{"compound": "Hf6CN", "space_group": "P-31c", "system": "neutral H interstitial (H(i)), supercell size: 32 atoms, reference: pure elements", "method": "SevenNet-0 (machine-learned potential)", "formation enthalpy [eV]": -0.64}
{"compound": "ordered Sc0.5In0.125Ga0.375N", "space_group": "P3m1", "system": "neutral N-site vacancy (V(N)) (site 3 of 8), supercell size: 48 atoms, reference: pure elements", "method": "r2SCAN+rVV10", "formation enthalpy [eV]": 4.99}
{"compound": "Sr3Ta2O7", "space_group": "I4/mmm", "system": "neutral Ta vacancy, 24-atom cell, from the pure elements", "method": "MACE-MPA-0 (machine-learned potential)", "formation enthalpy [eV]": 3.12}
{"compound": "CdSnO2", "space_group": "P1", "system": "neutral Sn vacancy (site 1 of 3), 24-atom cell, from the pure elements", "method": "HSE06+D3(BJ)", "remark": "doubtful: it includes the strain energy of another functional's geometry", "formation enthalpy [eV]": 6.54}